With r2SCAN, we obtain for ScInS3 (I4_1/amd, no. 141) an εs of 13.0.
With strained cells' levels (r2SCAN, without spin-orbit coupling), we obtain for BiTaO4 (Pnna) (temperature: 600, bands: hse06, carriers: electrons, doping: 19) an electron DP constant of 1.6 eV.
With r2SCANh, we obtain for Sr2Ti3O8 (C2/m, no. 12) a net magnetization of 0.00 Bohr magnetons per atom.
With r2SCAN, we obtain for BaSiP2(0 0 1) surface (C2/c, no. 15) an ionization potential (IP) of 4.40 eV.
Calculations on Li2Tl (Cmcm, no. 63) with Ziman's formula (on r2SCAN's electron-phonon coupling, with PBEsol's spin-orbit correction) yield a phonon-limited TCR at 300 K (r2SCAN, including any SOC correction) of 0.359 % per K.
Calculations on BaCdO2(0 1 4) surface (Pnma, no. 62) with r2SCAN yield a surface energy of 0.88 J m-2.
With Boltzmann equation in r2SCAN+U, we obtain for ilmenite-type MnSnO3 (R-3, no. 148) (remark: without scattering by spins) a κ_lat anisotropy ratio (max/min) at 300 K from BTE calculations using r2SCAN with a Hubbard U correction of 1.34, a κ_lat along the lowest-conductivity axis (T = 300 K, BTE, r²SCAN+U) of 6.98 W m⁻¹ K⁻¹ and an average κ_lat (r2SCAN+U, 300 K) of 8.56 W m⁻¹ K⁻¹.
With HSE06, we obtain for BiInO3 (Pcca) a calculated band gap of 2.57 eV.
Calculations on Ag2CdSnSeS3 (Pc, no. 7) with r2SCAN+rVV10 yield a formation energy per atom of -0.42 eV per atom.
Calculations on MgCdTeSe (R3m, no. 160) with r2SCAN+rVV10 yield an a-axis lattice thermal conductivity at 300 K (r2SCAN, phonon BTE) of 7.02 W m⁻¹ K⁻¹, a κph(300 K) parallel to b from the Peierls–Boltzmann equation at the r²SCAN level of 7.02 W m⁻¹ K⁻¹, a lattice thermal conductivity along the c axis at 300 K (BTE, r2SCAN) of 5.61 W m⁻¹ K⁻¹, a κ-weighted median phonon MFP (r2SCAN, BTE, 300 K) of 48.5 nm, a κL (avg., isotopically pure, 300 K, r2SCAN-BTE) of 6.74 W m⁻¹ K⁻¹ and a four-phonon scattering fraction for heat-carrying modes at 300 K from the Boltzmann transport equation with r2SCAN of 24.3 %.
Calculations on Ca2Ho3Se6 (C2/m, no. 12) with r2SCAN+rVV10 yield a formation energy per atom of -2.23 eV per atom.
Calculations on Ca3IrN3 (Cmcm, no. 63) with r2SCAN yield a calculated band gap of 0.00 eV.